Calculations on Bi (space group I4/mmm, no. 139) with r²SCAN+rVV10 yield a perceptual lightness L* of 92, a CIELAB a* of 0.00, a b* coordinate in CIELAB colour space of 2 and a C* of 2. Calculations on ScSe (space group Cmcm, no. 63) with r²SCAN+rVV10 yield a heat of formation of -1.73 eV per atom. With r2SCAN, we obtain for YAl2N3 (space group Cmc21) an elastic constant C44 of 104 GPa, an elastic constant C55 of 86.0 GPa and an elastic constant C66 of 65.4 GPa. Calculations on Y2PtAg (space group Amm2) with r2SCAN yield a heat of formation of -0.83 eV per atom.